Compound; Symmetry; System; Method; Remark; Result
cubic yttrium(III) oxide; -; vacancy–Hf complex (VO–HfY), charge 0, spin 1/2, on the Y site with 6 O at a mean 2.28 Å, about C1 symmetry, nucleus: O with 4 Y at 2.22 to 2.29 Å, 4.28 Å from the atom with the most spin; r2SCAN on HSE06 geometries; in a test radical the isotropic part was over 25% off the all-electron value; "isotropic ¹⁷O hyperfine constant A_iso -14.9 MHz; A_dip(¹⁷O) (A∥ = A_iso + 2A_dip) -3.16 MHz"
baddeleyite-type hafnium dioxide; -; Os incorporated on the Hf sublattice (OsHf), charge 0, spin 1, about C1 symmetry, nucleus: O with 1 Os at 1.98 Å and 2 Hf at 2.07 to 2.09 Å, 1.98 Å from the atom with the most spin; DFT-HSE06; -; "isotropic ¹⁷O hyperfine constant A_iso -2.16 MHz; A_dip(¹⁷O) (A∥ = A_iso + 2A_dip) -4.04 MHz; eQV_zz/h at the ¹⁷O nucleus -4.27 MHz; EFG asymmetry parameter η 0.70; Voronoi atomic spin population ρ 0.044 electrons; net s-electron spin within the atom's projector augmented-wave sphere 0.001 electrons"
hafnium zirconate (HfZrO₄); Pc; Sr–La complex (SrHf–LaZr), polar orthorhombic phase, Hf and Zr in alternate (001) planes, charge 0, spin 1/2, about C1 symmetry, nucleus: O with 2 Zr at 2.06 to 2.13 Å and 1 Hf at 2.15 Å, 2.75 Å from the atom with the most spin; DFT-HSE06; the defect's images may have set the spin's place; "isotropic ¹⁷O hyperfine constant A_iso -3.87 MHz; A_dip(¹⁷O) (A∥ = A_iso + 2A_dip) -4.34 MHz; eQV_zz/h at the ¹⁷O nucleus 1.24 MHz; EFG asymmetry parameter η 0.58; Voronoi atomic spin population ρ 0.024 electrons; net s-electron spin within the atom's projector augmented-wave sphere 0.001 electrons"
rock-salt magnesia; -; N–Ga complex (NO–GaMg), charge +1, spin 1/2, about C2v symmetry, nucleus: O with 6 Mg at 2.08 to 2.11 Å, 3.04 Å from the atom with the most spin, mean of 4 alike; PBEsol on HSE06 geometries; -; "isotropic ¹⁷O hyperfine constant A_iso 0.06 MHz; A_dip(¹⁷O) (A∥ = A_iso + 2A_dip) -2.05 MHz; eQV_zz/h at the ¹⁷O nucleus 0.17 MHz; Voronoi atomic spin population ρ 0.011 electrons"
sapphire (aluminium oxide); -; vacancy–Hf complex (VAl–HfAl), charge +2, spin 2, about C1 symmetry, nucleus: O with 3 Al at 1.84 to 2.01 Å, 3.07 Å from the atom with the most spin; r2SCAN on HSE06 geometries; "the ground state is unsure; in a test radical the isotropic part was over 25% off the all-electron value"; "isotropic ¹⁷O hyperfine constant A_iso -21.1 MHz; A_dip(¹⁷O) (A∥ = A_iso + 2A_dip) -26.0 MHz"
alpha-quartz GeO2; P3121; F on O's site next to interstitial H, charge +1, spin 1/2, about C1 symmetry, nucleus: O with 1 H at 0.99 Å and 2 Ge at 1.83 to 1.94 Å, 1.94 Å from the atom with the most spin; PBEsol on HSE06 geometries; this charge is never the stable one; "isotropic ¹⁷O hyperfine constant A_iso -160 MHz; A_dip(¹⁷O) (A∥ = A_iso + 2A_dip) -11.5 MHz; eQV_zz/h at the ¹⁷O nucleus 8.74 MHz; Voronoi atomic spin population ρ 0.085 electrons"
hexagonal La2O3; P-3m1; F on O's site next to N on O's site, charge -1, spin 1/2, on the O site with 6 La at a mean 2.73 Å and the O site with 4 La at a mean 2.39 Å, about Cs symmetry, nucleus: O with 4 La at 2.32 to 2.46 Å, 2.46 Å from the atom with the most spin, mean of 2 alike; DFT-HSE06; "this charge is never the stable one; the defect's images may have set the spin's place"; "isotropic ¹⁷O hyperfine constant A_iso -2.52 MHz; A_dip(¹⁷O) (A∥ = A_iso + 2A_dip) -3.47 MHz; Voronoi atomic spin population ρ 0.063 electrons; p-projected spin magnetization within the atom's PAW sphere 0.013 electrons"
monoclinic zirconium oxide; P2₁/c; Mo incorporated on the Zr sublattice (MoZr), charge -1, spin 3/2, about C1 symmetry, nucleus: O with 3 Zr at 2.09 to 2.16 Å, 2.73 Å from the atom with the most spin; PBEsol on HSE06 geometries; -; "isotropic ¹⁷O hyperfine constant A_iso -11.1 MHz; A_dip(¹⁷O) (A∥ = A_iso + 2A_dip) -1.62 MHz; eQV_zz/h at the ¹⁷O nucleus 1.26 MHz; Voronoi atomic spin population ρ 0.052 electrons"
hafnon (hafnium orthosilicate); -; P–La complex (PSi–LaHf), charge +1, spin 1/2, about C2v symmetry, nucleus: O with 1 Si at 1.62 Å, 1 Hf at 2.20 Å and 1 La at 2.29 Å, 2.64 Å from the atom with the most spin, mean of 2 alike; DFT-HSE06; -; "isotropic ¹⁷O hyperfine constant A_iso -18.1 MHz; A_dip(¹⁷O) (A∥ = A_iso + 2A_dip) -27.5 MHz; eQV_zz/h at the ¹⁷O nucleus 4.08 MHz; EFG asymmetry parameter η 0.30; Voronoi atomic spin population ρ 0.162 electrons; net s-electron spin within the atom's projector augmented-wave sphere 0.003 electrons"
monoclinic gallia; -; H–Fe complex (Hᵢ–Fe_Ga), charge 0, spin 2, on the Ga site with 6 O at a mean 2.00 Å, about C1 symmetry, nucleus: O with 2 Ga at 1.81 to 1.82 Å and 1 Fe at 1.99 Å, 1.99 Å from the atom with the most spin; PBEsol on HSE06 geometries; -; "isotropic ¹⁷O hyperfine constant A_iso -14.4 MHz; A_dip(¹⁷O) (A∥ = A_iso + 2A_dip) -1.01 MHz; eQV_zz/h at the ¹⁷O nucleus 5.74 MHz; Voronoi atomic spin population ρ 0.093 electrons"
low quartz (silicon dioxide); -; Os incorporated on the Si sublattice (OsSi), charge -1, spin 3/2, about C2 symmetry, nucleus: O with 1 Si at 1.60 Å and 1 Os at 1.93 Å, 1.93 Å from the atom with the most spin, mean of 2 alike; r2SCAN on HSE06 geometries; in a test radical the isotropic part was over 25% off the all-electron value; "isotropic ¹⁷O hyperfine constant A_iso -6.49 MHz; A_dip(¹⁷O) (A∥ = A_iso + 2A_dip) 4.91 MHz"
tetragonal SrTiO3; I4/mcm; Al on Ti's site next to F on O's site, charge +1, spin 1/2, on the O site with 4 Sr and 2 Ti at a mean 2.49 Å, about C1 symmetry, nucleus: O with 2 Ti at 1.93 to 1.99 Å and 2 Sr at 2.65 to 2.66 Å, 2.83 Å from the atom with the most spin; PBEsol on HSE06 geometries; some of the distortion may be the host's own; "isotropic ¹⁷O hyperfine constant A_iso -3.89 MHz; A_dip(¹⁷O) (A∥ = A_iso + 2A_dip) -7.22 MHz; eQV_zz/h at the ¹⁷O nucleus -0.88 MHz; Voronoi atomic spin population ρ 0.046 electrons"
wurtzite zinc(II) oxide; -; Na–N complex (NaZn–NO), charge +2, spin 1, about C1 symmetry, nucleus: O with 1 N at 1.25 Å, 1 Zn at 2.11 Å and 1 Na at 2.21 Å, 1.25 Å from the atom with the most spin; r2SCAN on HSE06 geometries; in a test radical the isotropic part was over 25% off the all-electron value; "isotropic ¹⁷O hyperfine constant A_iso -41.4 MHz; A_dip(¹⁷O) (A∥ = A_iso + 2A_dip) 27.6 MHz"
rutile (titania); -; Mg–Al complex (MgTi–AlTi), charge 0, spin 1/2, about C1 symmetry, nucleus: O with 3 Ti at 1.92 to 2.03 Å, 2.98 Å from the atom with the most spin; r2SCAN on HSE06 geometries; "a lower, rearranged state exists; in a test radical the isotropic part was over 25% off the all-electron value"; "isotropic ¹⁷O hyperfine constant A_iso -6.92 MHz; A_dip(¹⁷O) (A∥ = A_iso + 2A_dip) -7.33 MHz"
rutile stannic oxide; P4₂/mnm; W incorporated on the Sn sublattice (WSn), charge +1, spin 1/2, about D2h symmetry, nucleus: O with 1 W at 1.95 Å and 2 Sn at 2.15 Å, 1.95 Å from the atom with the most spin, mean of 2 alike; DFT-HSE06; sensitive to the k-mesh; "isotropic ¹⁷O hyperfine constant A_iso 2.20 MHz; A_dip(¹⁷O) (A∥ = A_iso + 2A_dip) 1.33 MHz; eQV_zz/h at the ¹⁷O nucleus 3.98 MHz; EFG asymmetry parameter η 0.06; Voronoi atomic spin population ρ -0.004 electrons; p-projected spin magnetization within the atom's PAW sphere -0.013 electrons"
indium gallium zinc oxide (InGaZnO₄); P2/m; N interstitial (Nᵢ), Ga and Zn ordered in rows, charge 0, spin 1/2, about Cs symmetry, nucleus: O with 1 N at 1.34 Å and 2 In at 2.15 Å, 1.34 Å from the atom with the most spin; r2SCAN on HSE06 geometries; in a test radical the isotropic part was over 25% off the all-electron value; "isotropic ¹⁷O hyperfine constant A_iso -31.9 MHz; A_dip(¹⁷O) (A∥ = A_iso + 2A_dip) -34.1 MHz"